perovskite (PbTiO3)_8 containing 6 substitutional Zr at Ti positions, one quasi-random cell, stress-free, space group Cc, pseudocubic axes a ≤ b ≤ c | LDA (remark: not checked against measurements) | lattice constant a: 4.044 Å | lattice constant b: 4.044 Å | lattice constant c: 4.093 Å | volume per formula unit: 66.92 Å³ | mean bond angle at the anions that join octahedra: 160.3 degrees | largest deviation of a cell angle from 90°: 0.2 degrees
gaseous AsF, name: arsenic monofluoride | binary-encounter-Bethe (BEB) theory on G0W0 levels//ωB97X-D3(BJ) (remark: not checked against measurements) | total electron-impact ionization cross section at 70 eV: 4.84 Å² | total electron-impact ionization cross section at 100 eV: 4.74 Å² | total electron-impact ionization cross section at 200 eV: 3.83 Å² | total electron-impact ionization cross section at 500 eV: 2.30 Å² | total electron-impact ionization cross section at 1000 eV: 1.41 Å²
the aqueous cleavage of the Si-C bond of Si(OH)3-CH2SiH3 (a cluster model of SiC or SiCO) by HF2⁻, 3 further explicit waters, etchant at 1 mol/L, associative path | r²SCAN-D4/SMD//B3LYP-D4 (remark: this method missed its lab check) | Gibbs energy of the reactant complex relative to the separated reactants (25 °C): 0.8 kJ/mol
(111)-oriented bixbyite In2O3 with a bare surface, surface O atom (bonded to 3 In, and to Si of the adsorbate; 0.2 Å above the adsorbate-free surface's top heavy atom) beside reacted SiH2I2 (split into H2ISi (on O) and I (on In)), coverage 0.56 per nm² | r²SCAN on r²SCAN+rVV10 geometries (remark: other products may be lower) | Bader charge of O (ground state): -1.51 e | Bader charge of O (with the core hole, counting its charge): -0.91 e
I* on Ni-terminated delta-Ni2Si(100), axes b < a < c, pre-covered by 5.7 CO*/nm², 1.05 nm² cell | RPBE//rev-vdW-DF2 (remark: the same calculation in rev-vdW-DF2 missed its lab check on clean surfaces; the layer rearranges into a higher form than its reference, and a lower one may exist) | adsorption energy (negative if bound): -1.83 eV | change in adsorption energy from the clean surface (positive if weaker): 0.71 eV
amorphous phase of In-Ga-Zn-O with 10:1:1 cation stoichiometry, In atom (bonded to 5 O; 3.70 Å from the defect) at an O vacancy (charge +2; the missing O was bonded to 4 In; nearest metals In at 2.1 Å, In at 2.2 Å, In at 2.5 Å, In at 2.6 Å and Zn at 3.4 Å) | LAK on r²SCAN geometries (remark: such values missed their lab check, which had only other elements; a learned potential made the glass) | quadrupole coupling C_Q of ¹¹⁵In: 320 MHz
molybdenum in Im-3m, #229, substitutional Ru-S pair (both on Mo sites), 108-site supercell, 4.65 Å apart, on lattice sites 4.46 Å apart, sharing 1 host neighbour | PBEsol on rescaled r²SCAN geometries (remark: the same calculation in r2SCAN missed its lab check on indium's pairs in Cu and Ag) | binding energy (positive if they attract): 0.036 eV
gas-phase dissociation SiF3(hmds)⁺ → SiF2(hmds) + F⁺, hmds: bis(trimethylsilyl)amido | ωB97M-V//ωB97X-D3(BJ) (remark: not checked against measurements) | dissociation energy at 0 K: 15.50 eV
bare GaN(10-10), ordered monolayer of the carboxylic acid C7H6O2 (R-COOH → RCOO* + H*, R = phenyl, H* on a surface anion), 4.06 molecules per nm², 2 per cell | rev-vdW-DF2 (remark: this kind of calculation missed its lab check; such changes were mostly too negative) | change in work function on coating (the step in the vacuum level, with no band bending): -1.29 eV
hydroxylated hexagonal La2O3(0001), with 10.0 OH per nm², surface O atom (bonded to 5 La; 3.3 Å below the adsorbate-free surface's top heavy atom) beside the adsorbed product of the step O-H* + AlMe3 → O-AlMe2* + CH4, coverage 0.83 per nm² | r²SCAN ΔSCF on r²SCAN+rVV10 geometries (remark: its lab check passed, but had no case like this; one of several forms of this termination; the surface is metastable, as it has a lower form; the substrate's O line converged slowly; the product may have lower forms; a little less sure, as it converged slowly) | core-level O 1s binding-energy shift (relative to the substrate's own line): -0.45 eV | final-state (screening) part of the O 1s shift (relative to the substrate's own line): -0.14 eV
CF2/GaP(110) adsorption system with a bare substrate, coverage 0.80 per nm², intact | r²SCAN+rVV10 (remark: a bond of the surface opens) | net Bader charge on the adsorbate: -0.93 e | vacuum level shift on adsorption: 0.28 eV
cobalt disilicide in Fm-3m, #225, single additional C atom, having taken the site of one Co, which it pushed off | GGA-PBEsol (remark: not checked against measurements; probably only metastable against splitting into two defects) | formation energy relative to that of C's most stable site (extreme Co-rich limit, where a native defect costs no energy): 0.37 eV | formation energy relative to that of C's most stable site (extreme Si-rich limit, where a native defect costs no energy): 1.23 eV | formation energy relative to that of C's most stable site (chemical potentials midway between their two extremes): 0.80 eV
TaTiN2 in I41/amd, #141, diffusion of N-site Bi via N vacancies, an ordered alloy | RPBE on r²SCAN geometries (remark: not checked against measurements; activation energies built on it missed their lab check) | migration barrier (along [010]): 2.49 eV | upper bound on the migration barrier (in all three dimensions): 2.60 eV | top of the highest hop in which the guest moves (above the lowest guest-vacancy pair): 1.38 eV
clean (100)-oriented TiN surface, surface Ti atom (bonded to 5 N, and to C of the adsorbate; 0.1 Å below the adsorbate-free surface's top heavy atom) beside the adsorbed product of the step CCTBA → CO* + C11H10Co2O5* (CCTBA dissociates at its Co-C bond), coverage 0.86 per nm² | RPBE ΔSCF on r²SCAN+rVV10 geometries (remark: its lab check passed, but had no case like this; its calibration, in a metal, may not carry over; the product may have lower forms) | core-level Ti 2p3/2 binding energy (from the Fermi level, calibrated to one measured line): 454.65 eV
InAlP2 in P-4m2, W on Al's site, with the pure elements as reservoirs | rev-vdW-DF2 with HSE06 band edges (remark: not checked against measurements) | formation energy with Fermi level in mid gap: 3.59 eV | most stable charge with Fermi level in mid gap: 1 e
cubic boron nitride, Cl(N), neutral, 1e20 defects/cm³ | r²SCAN + T-matrix and Boltzmann transport (remark: this method missed its lab check) | mean phonon-defect scattering rate from the mass change alone (3 THz): 0.069 ns⁻¹ | mean phonon-defect scattering rate from the mass change alone (4 THz): 0.24 ns⁻¹ | mean phonon-defect scattering rate from the mass change alone (6 THz): 1.5 ns⁻¹ | mean phonon-defect scattering rate from the mass change alone (8 THz): 7.0 ns⁻¹ | mean phonon-defect scattering rate from the mass change alone (12 THz): 99 ns⁻¹ | mean phonon-defect scattering rate from the mass change alone (16 THz): 82 ns⁻¹